Calculated properties

the reaction MoOCl4* → MoOCl3* + Cl* on Mo(321) precovered with 5.4 Si per nm², 1.11 nm² cell by harmonic transition-state theory on r2SCAN+rVV10//rev-vdW-DF2 (remark: the same calculation in rev-vdW-DF2 missed its lab check on clean surfaces' barriers; may be too fast, as any rise to the separated fragments isn't counted; further bonds break past the saddle) → base-10 logarithm of the reactive sticking coefficient at 300 °C 0.0
reaction Cu(hfac)(cod)* → Cu(cod)* + hfac* on Al-terminated θ-CuAl2(001) precovered with 13.7 H per nm², 1.83 nm² cell, cod: 1,5-cyclooctadiene, hfac: hexafluoroacetylacetonate by harmonic transition-state theory on optB88-vdW//rev-vdW-DF2 (remark: the same calculation in rev-vdW-DF2 missed its lab check on clean surfaces' barriers; the barrier may be too high, as the path starts above the reactants' lowest state; the saddle has no imaginary mode on a rigid slab; the surface itself rearranges; the layer rearranges into a higher form than its reference, and a lower one may exist; may include a further rebuilding of the surface; any barrier to entering the layer is left out; may be too fast, as any rise to the separated fragments isn't counted) → log10 of the reactive sticking coefficient at 300 °C, neglecting site blocking by the layer 0.0
reaction Ir(CH2CHCHCH2)(Cp)* → Ir(cyclo[CCHCHCHCH])(CH2CHCHCH2)* + H* on Ir(111) precovered with 1.9 (Cp) per nm², supercell area of 1.61 nm² by harmonic transition-state theory on RPBE//rev-vdW-DF2 (remark: the layer has a lower arrangement that the search missed; any barrier to entering the layer is left out; may be too fast, as any rise to the separated fragments isn't counted) → log10 of the reactive sticking coefficient at 300 °C, neglecting site blocking by the layer -14.7
reaction Ni(dmap)2* → Ni(CH3N(CH3)CH2C(CH3)O)(dmap)* + H* on Al/Ni-terminated NiAl(110) precovered with 1.2 dmap per nm², 1.64 nm² cell, dmap: 1-dimethylamino-2-propoxide by harmonic transition-state theory on optB88-vdW//rev-vdW-DF2 (remark: the same calculation in rev-vdW-DF2 missed its lab check on clean surfaces' barriers; the layer has a lower arrangement that the search missed; the search may have missed a lower arrangement of the layer; any barrier to entering the layer is left out; may be too fast, as any rise to the separated fragments isn't counted) → log10 of the reactive sticking coefficient at 300 °C, neglecting site blocking by the layer 0.0
RhCl(PF3)2* dissociation into RhCl(PF3)* and PF3* on B-precovered Rh(211) (11.2 B/nm²), supercell area of 1.78 nm² by harmonic transition-state theory on rev-vdW-DF2 (remark: this method missed its lab check on clean surfaces' barriers; the surface itself rearranges; may be too fast, as any rise to the separated fragments isn't counted) → base-10 logarithm of the reactive sticking coefficient at 300 °C 0.0
reaction Ru(PhEt)(chd)* → Ru(cyclo[C(CH2CH2)CHCHCHCHCH])(chd)* + H* on Ru(10-15) precovered with 5.9 CO per nm², 1.69 nm² cell, PhEt: ethylbenzene, chd: 1,3-cyclohexadiene by harmonic transition-state theory on r2SCAN+rVV10//rev-vdW-DF2 (remark: the same calculation in rev-vdW-DF2 missed its lab check on clean surfaces' barriers; may be too fast, as any rise to the separated fragments isn't counted) → log10 of the reactive sticking coefficient at 300 °C, neglecting site blocking by the layer 0.0
reaction Ni(CH2CHCH2)(Cp)* → Ni(Cp)* + CH2CHCH2* on Ni/Si-terminated NiSi(111) precovered with 4.3 I per nm², supercell area of 1.16 nm² by harmonic transition-state theory on optB88-vdW//rev-vdW-DF2 (remark: the same calculation in rev-vdW-DF2 missed its lab check on clean surfaces' barriers; the layer rearranges into a higher form than its reference, and a lower one may exist; any barrier to entering the layer is left out; may be too fast, as any rise to the separated fragments isn't counted) → log10 of the reactive sticking coefficient at 300 °C, neglecting site blocking by the layer -6.5
reaction Ru(chd)(CO)3* → Ru(CO)3* + chd* on Al-terminated RuAl(100) precovered with 14.9 Al per nm², 1.61 nm² cell, chd: 1,3-cyclohexadiene by harmonic transition-state theory on optB88-vdW//rev-vdW-DF2 (remark: the same calculation in rev-vdW-DF2 missed its lab check on clean surfaces' barriers; the layer is metastable; DFT didn't follow the whole path; may be too fast, as any rise to the separated fragments isn't counted) → base-10 logarithm of the reactive sticking coefficient at 300 °C -0.2